An O atom (bonded to 2 Si at 1.60 to 1.75 Å with an angle of 160°; 3.3 Å from the defect's centre; 0.1 Å into the Si from the Si/SiO2 interface at the channel's upper face) at interstitial H (charge -1; 0.9 Å into the Si from the Si/SiO2 interface at the channel's upper face) in a stack of HfO2/SiO2/(001) Si heterostructure was studied in hybrid DFT (HSE06) (remark: one small model of the interface), where its IAO-derived net atomic charge q(O) in the ground state equals -0.93 e.
Within B2GP-PLYP-D3(BJ)//ωB97X-D3(BJ), the gas-phase dissociative electron attachment e⁻ + AlMe2(NC4H8) → AlMe2 + NC4H8⁻ (ligand: pyrrolidino) (remark: not checked against measurements) is found to have a thermochemical onset at 0 K of 3.52 eV.
An In atom (with a share of the trapped electrons; neighbours O at 2.11, 2.17, 2.17 and 2.62 Å; nearest metal In at 2.78 Å; 3.29 Å from the defect) at interstitial H (charge -1; as a hydroxyl; nearest metals In at 2.7 Å, In at 2.7 Å, In at 2.9 Å, In at 3.3 Å and In at 3.3 Å) in non-crystalline In-Zn oxide of metal composition In:Zn = 5:1 was studied in r²SCAN ΔSCF (remark: not checked against measurements; a learned potential made the glass; metals trap two of the electrons, and in HSE06 such forms are almost never as stable as charge +1; includes a lasting rearrangement of the glass; without the cell's charged background, about 0.2 eV higher per unit of positive charge), where its In 3d BE shift vs. mean In BE of the defect-free film equals -0.33 eV.
Si diffusion along the Σ17 (530)[001] symmetric tilt grain boundary in bcc W was studied in DFT (r2SCAN) (remark: this method missed its lab check), where its activation energy Q for diffusion parallel to [001], incl. any defect formation equals 2.19 eV and its activation energy Q for diffusion parallel to [3-50], incl. any defect formation equals 3.29 eV.
An Ag atom occupying a Ga lattice site (Ag_Ga) in AlGaSb2 in P-4m2, #115 (atomically ordered alloy, each species in equilibrium with its pure elemental phase) was studied in hybrid DFT (HSE06) (remark: not checked against measurements), where its ΔHf (EF = E_VBM + Eg/2) equals 1.64 eV, its preferred defect charge q with the electron chemical potential at mid-gap equals -2 e, its charge-state 0 formation energy (EF at the VB maximum) equals 2.00 eV, its charge-state -1 formation energy (EF at the VB maximum) equals 2.20 eV and its charge-state -2 formation energy (EF at the VB maximum) equals 2.73 eV.
Within DFT (r2SCAN), an ordered alloy with Ga on 1 of 16 Ru sites in ruthenium metal in P6_3/mmc, #194 (Ru15Ga (P-6m2), uncharged cell) (remark: good to about 1 Å³) is found to have a (V_alloy − V_host) per Ga atom of 1.0 Å3.
Within HSE06 on r²SCAN+rVV10 geometries, polar orthorhombic (Pca21) Hf0.5Zr0.5O2 with Sr on 6.25% of the cation sites and Nb on 12.5% of the cation sites (stress-free, one quasi-random Hf13Zr13Nb4Sr2O64 cell, uniform polarization reversal with oxygen crossing the cation planes, through Pbcm) (remark: not checked against measurements) is found to have a polarization switching barrier of 149.7 meV per formula unit.
Within hybrid DFT (HSE06), the vacancy-B pair (V_N–B_Al) in aluminum nitride (charge +2, spin 1/2, about Cs symmetry, nucleus: Al with 3 N at 1.84 to 1.85 Å, with the most spin, mean of 2 alike) (remark: the isotropic part lacks core polarization) is found to have an a_iso(²⁷Al) of 97.9 MHz and a b(²⁷Al) = (A∥ − A_iso)/2 of 16.3 MHz.
Within DFT (r2SCAN), a Ga vacancy with added 3 H near the interface of SiO2 on the polar faces of GaN (depth 3.3 Å in the GaN, Ga-polar (0001) face against SiO2, interface 1) (remark: one site in one model; shallow levels aren't counted) is found to have a thermodynamically stable charge state for all Fermi levels in the GaN gap of 0.00 e.
Within r²SCAN+rVV10, enolic acetylacetone (acacH) on clean Au(111) (adsorbed as the whole molecule, 0.86 per square nanometre) (remark: the real surface's reconstruction is left out) is found to have a minimum nonbonded O(ads)···Au(surf) distance of 2.94 Å.
Within r²SCAN with semicore states, a Ga atom (bonded to 5 O at 1.85 to 2.20 Å) in non-crystalline In-Ga oxide of metal composition In:Ga = 1:1 (defect-free, melt-quenched sample 6) (remark: such values missed their lab check; a learned potential made the glass) is found to have a nuclear quadrupole coupling constant C_Q of ⁷¹Ga of 23.1 MHz.
Within ωB97M-V//ωB97X-D3(BJ), the gas-phase ion-pair formation e⁻ + Se(NHMe)(NEtMe) → Se(NHMe)⁻ + NEtMe⁺ (rearranged) + e⁻ (remark: not checked against measurements) is found to have a thermochemical onset at 0 K of 5.67 eV.
An In atom (bonded to 6 O; 3.39 Å from the defect) at an O vacancy (charge 0; the missing O was bonded to 2 In and 2 Zn; nearest metals In at 1.6 Å, In at 1.9 Å, Zn at 2.3 Å, Zn at 2.7 Å and Zn at 2.9 Å) in amorphous In-Ga-Zn-O (In:Ga:Zn = 5:1:6) was studied in DFT (r2SCAN) (remark: not checked against measurements; a learned potential made the glass; with the core hole its sign may differ), where its initial-state chemical shift of the In 1s binding energy from its mean in the defect-free film equals -0.26 eV and its In 1s BE shift (initial state only, same atom, defective minus pristine) equals -0.05 eV.
the gas-phase reaction Ti(vinyl)(OMe)3 → Ti(OMe)3 + vinyl was studied in a collision-limit estimate on ωB97M(2)//PBE0-D3(BJ) (remark: not checked against measurements), where its log10 of the upper limit to the high-pressure-limit rate constant (s⁻¹) at 200 °C equals -10.9, its log10 of the upper limit to the high-pressure-limit rate constant (s⁻¹) at 300 °C equals -5.6 and its log10 of the upper limit to the high-pressure-limit rate constant (s⁻¹) at 400 °C equals -1.8.
a 1T-PtSe2-monolayer-supported Mn4 cluster (most stable isomer not lying flat on the surface) was studied in r²SCAN+rVV10 (remark: its magnetic state differs between methods), where its shortest Mn-Mn internuclear distance in the cluster equals 2.67 Å, its d_min to surface Se equals 2.51 Å, its Q_Bader of the cluster equals 2.12 e, its net spin magnetisation of the cluster by Hirshfeld partitioning equals 9.1 μB and its E_adh, frozen free-cluster reference (positive = bound) equals 4.81 eV.
Within rev-vdW-DF2, the elementary step NH3* + F* → NH2* + HF* on HfSi(210) with Si termination (b < c < a setting) (remark: not checked against measurements) is found to have a reaction energy with each species adsorbed separately of 1.59 eV.
Ga interstitial in a-MoN (relaxed from the largest voids, site-averaged) was studied in DFT (r2SCAN) (remark: a learned potential made the glass), where its Bader charge of Ga at the transition state of the easiest hop equals 0.98 e, its atomic volume of Ga from Bader analysis, saddle point of the easiest hop equals 11.3 Å3, its magnetic moment on Ga at the transition state for the lowest-energy-barrier hop equals 0 μB and its minimum Ga–neighbour separation at the saddle point of the most facile hop equals 1.95 Å.
An O atom (bonded to 1 Ga and 2 Zn; to 1 In, 1 Ga and 2 Zn without the defect; 2.77 Å from the defect) at interstitial H (charge -1; as a hydroxyl; nearest metals Ga at 2.3 Å, Zn at 2.4 Å, In at 2.9 Å, Zn at 3.1 Å and In at 3.3 Å) in amorphous In-Ga-Zn-O (In:Ga:Zn = 2:1:2) was studied in DFT (r2SCAN) (remark: such values missed their lab check; a learned potential made the glass; the structure isn't a minimum in HSE06; metals trap two of the electrons, and in HSE06 such forms are almost never as stable as charge +1; includes a lasting rearrangement of the glass), where its nuclear quadrupole coupling constant C_Q of ¹⁷O equals 5.06 MHz and its quadrupole asymmetry parameter η equals 0.71.
a bilayer of GaSe-type Ga2SSe (Se-Ga-Ga-S from the bottom) on ZrS2 midway between AbC AbbA and AbC BccB stacking (stacking listed bottom to top, anions in uppercase, layers strained to a common in-plane lattice constant) was studied in optB86b-vdW (remark: not checked against measurements), where its dipole potential step (upper vacuum relative to lower vacuum) equals -146.1 mV.
The reaction HF(g) → HF(surface, split or whole) on fluorinated monoclinic HfO2(001) with 7.6 bridging F/nm², after adsorption of 7.6 HF/nm² (1.05 nm² slab cell) was studied in r²SCAN+rVV10 (remark: not checked against measurements; a rebuilt layer, which a real surface needn't reach; the starting surface has a lower form), where its mean reaction energy between zero coverage and this coverage equals -1.53 eV and its mean reaction energy between 5.7 nm⁻² and this coverage equals -1.32 eV.
polar orthorhombic (Pca21) ZrO2 with Ba on 6.25% of the cation sites and Ta on 12.5% of the cation sites (fully relaxed, single Zr26Ta4Ba2O64 SQS) was studied in DFT (LDA) (remark: not checked against measurements), where its cell length a equals 5.242 Å, its lattice constant b equals 5.052 Å and its lattice parameter c equals 5.049 Å.
Within transition-state theory on RPBE with r²SCAN+rVV10's prefactor, a single Co adatom on Cu(111) with 0.25 ML In substituted into the top layer (remark: not checked against measurements; the added element's arrangement is assumed; the prefactor is assumed, and may be tenfold off) is found to have an exchange rate per path with a surface atom at 25 °C of 6.5 s⁻¹, an exchange rate per path with a surface atom at 100 °C of 1500 s⁻¹, an exchange rate per path with a surface atom at 250 °C of 690000 s⁻¹ and an exchange rate per path with a surface atom at 400 °C of 2.1e+07 s⁻¹.
Ir(hexafluoroacetylacetonate)* → Ir* + hexafluoroacetylacetonate* on Ir(100) (hfac: hexafluoroacetylacetonate) was studied in r²SCAN+rVV10//rev-vdW-DF2 (remark: this method puts whole depositions too far uphill), where its reaction energy with each species adsorbed separately equals -0.05 eV.
gaseous Mo(acac)3 (name: tris(acetylacetonato)molybdenum) was studied in ωB97M-V//ωB97X-D3(BJ) (remark: spin-contaminated), where its C-centred 2p character of the orbital holding the additional electron in the structurally relaxed anion equals 59 %, its Mo-centred 4d character of the orbital holding the additional electron in the structurally relaxed anion equals 17 %, its O-centred 2p character of the orbital holding the additional electron in the structurally relaxed anion equals 13 %, its H-centred 1s character of the orbital holding the additional electron in the structurally relaxed anion equals 8 % and its root-mean-square orbital radius r_rms of the excess electron (relaxed anion) equals 2.3 Å.
An O atom (bonded to 2 In and 1 Ga; 3.18 Å from the defect) at interstitial H (charge +1; as a hydroxyl; nearest metals Ga at 2.5 Å, In at 2.6 Å, In at 2.6 Å, In at 2.8 Å and Zn at 3.2 Å) in amorphous In-Ga-Zn-O (In:Ga:Zn = 2:3:1) was studied in LAK on r²SCAN geometries (remark: such values missed their lab check; a learned potential made the glass; includes a lasting rearrangement of the glass), where its nuclear quadrupole coupling constant C_Q of ¹⁷O equals 4.96 MHz.
A free-standing 1.01 nm diameter [100] nanowire of titanium aluminide in P4/mmm, #123 (Al10Ti10 repeat unit of 20 atoms, indices of the 4-atom cell) was studied in DFT (r2SCAN), where its fractional coordination loss 1 − ⟨Z⟩/Z_bulk of the ideal cut (neighbors within 3.37 Å) equals 28 % and its fraction of atoms with CN < CN_bulk in the ideal bulk-truncated structure equals 80 %.
O vacancy close to the Ge(001)/GeO2 interface (within a-GeO2, 2.7 Å beyond interface 1, first shell of 2 Ge) was studied in DFT (r2SCAN) (remark: one site in one model; includes a wider rearrangement of the stack; the carrier is trapped on other atoms nearby; its rebonding leaves an atom further out short of a bond; not converged with the cell's size; a charge may be bound only by the small cell; the same calculation in HSE06 missed its lab check), where its effective correlation energy U_eff at charge state -1 equals -0.67 eV.
the reaction Mo(NH)(PF3)* → MoN(PF3)* + H* on Mo/N-terminated β-Mo2N(001) was studied in harmonic transition-state theory on rev-vdW-DF2 (remark: this method missed its lab check on barriers; a ligand is bound by another atom than usual), where its log10 of the reverse rate constant in s⁻¹ at 300 °C, per site at unit coverages equals 2.3.
Within binary-encounter-Bethe (BEB) theory on G0W0 levels//ωB97X-D3(BJ), gaseous TaI (name: tantalum monoiodide) (remark: not checked against measurements; a ground state's spin is unsure) is found to have a maximum total electron ionization cross section σ_max of 13.3 Å² and an electron energy at which the ionization cross section peaks of 50 eV.
The recoil ejection of Si from the surface of Si–H-terminated α-cristobalite SiO2(101) (4.9 Si–H nm⁻²) (PKA: Si with 4 Si–O bonds to the surface, depth from topmost atom: 2.36 Å, direction: outward normal, cell: 1.63 nm², temperature: 0 K) was studied in RPBE on r²SCAN geometries (remark: not checked against measurements), where its vertical dissociation energy for removing a neutral silicon atom at fixed geometry equals 19.97 eV.
Within r²SCAN-D4//ωB97X-D3(BJ), the gas-phase ligand exchange AlH(CH3)2 + HN(CH3)2 → AlH(N(CH3)2)(CH3) + CH4 (remark: the same calculation in ωB97M-V missed its lab check on activation energies) is found to have an enthalpy of the singlet transition state relative to the separated reactants at 298 K of -12.9 kJ/mol.
An N atom (bonded to 2 C and Zr) of intact adsorbed Zr(NMe2)4 on clean (001)-oriented C54 TiSi2 surface (adsorbed at a surface density of 0.64 × 10¹⁴ per cm²) was studied in r²SCAN on r²SCAN+rVV10 geometries (remark: the thin slab distorts; the surface is metastable, as it has a lower form; a bond of the surface opens), where its ground-state Bader charge of N equals -1.27 e.